Computed values

Compound  Symmetry  Theory  Result
K3Sb7O9S3  P63  r2SCAN shifted to the HSE06 gap  calculated absorption threshold measured from the band-gap energy 0.14 eV; lowest photon energy with direct absorption coefficient α_dir ≥ 10 μm⁻¹ 2.81 eV; direct absorption coefficient at 589 nm 0.00 per μm; ideal solar conversion efficiency of a 0.5 micron thick PV cell without phonon-assisted absorption 8.5 %
Ba2CaNpO6  P21/c  r2SCAN meta-GGA  net magnetic moment μ 0.10 μB per atom
Rh4PtB2  Ima2  r2SCAN meta-GGA  hyperbolic spectral bandwidth Δ(ħω) 0.00 eV; ⟨ε2^inter⟩ (800–2500 nm) 62
CaSnVF6  P-31c  r2SCAN+U  K0 61 GPa
CuTi4S8  R-3m  r2SCAN meta-GGA  N(EF) 0.47 per eV per atom
TaMoO4  Cmmm  r2SCAN+U  maximum integrated spin magnetization within an atomic sphere 1.72 μ_B
NiRh2O6  P-31m  r2SCAN+U  net magnetic moment μ 0.22 μB per atom
Pd5AgP  P4/mmm  r2SCAN meta-GGA  400–700 nm absorption cross section per volume of a sphere in water in the small-particle limit 18 μm²/μm³; 700–1350 nm absorption cross section per volume of a sphere in water in the small-particle limit 5.1 μm²/μm³
Be2(BO3)I  R-3c  r2SCAN shifted to the HSE06 gap  lowest photon energy with direct absorption coefficient α_dir ≥ 1 μm⁻¹ 5.06 eV; calculated absorption threshold measured from the band-gap energy 0.10 eV; lowest photon energy with direct absorption coefficient α_dir ≥ 10 μm⁻¹ 5.93 eV; direct absorption coefficient at 589 nm 0.00 per μm; ideal solar conversion efficiency of a 0.5 micron thick PV cell without phonon-assisted absorption 0.0 %
C12H18Cl4N4Zn  P-1  r2SCAN+rVV10  C 2p PDOS per atom integrated over occupied states 2.8; mean energy of the filled carbon 2p states measured from the valence band edge -5.11 eV; Cl 3p PDOS per atom integrated over occupied states 5.7; mean energy of the filled chlorine 3p states measured from the valence band edge -1.68 eV
CsPbMn2Cl8  P-3  r2SCAN+U+rVV10  energy above hull (E_hull) 108 meV/atom; ρ 3.53 g/cm³; formation energy with SOC -1.468 eV/atom
KSn2I6  C2/m  r2SCAN+rVV10  mean Bader basin volume V_Bader of K 23.6 Å3; mean Bader basin volume V_Bader of Sn 26.0 Å3; mean Bader basin volume V_Bader of I 52.4 Å3
C5H6FN3O3  P21/m  r2SCAN+rVV10  single-crystal elastic constant C11 62.1 GPa; single-crystal elastic constant C12 1.4 GPa; single-crystal elastic constant C13 24.2 GPa; single-crystal elastic constant C22 25.4 GPa; single-crystal elastic constant C23 2.4 GPa; single-crystal elastic constant C33 61.3 GPa
Cs3CaIn2Br9  P-3m1  r2SCAN+rVV10  magnitude of e²qQ/h at the In site 11.4 MHz; highest nuclear quadrupole resonance frequency of indium 1.91 MHz
Cs3Cu2MnBr8  P-3m1  r2SCAN+U+rVV10  magnetic moment on the copper atom -0.26 μ_B; magnetic moment on the manganese atom 4.47 μ_B
ZrCuAl2  P4/mmm  r2SCAN meta-GGA  Zr 4d PDOS per atom integrated over occupied states 3.5; zirconium 4d band centre (filled states only, Fermi level at zero) -2.08 eV; Cu 3d PDOS per atom integrated over occupied states 9.7; copper 3d band centre (filled states only, Fermi level at zero) -3.06 eV; Al 3p PDOS per atom integrated over occupied states 2.2; aluminum 3p band centre (filled states only, Fermi level at zero) -3.09 eV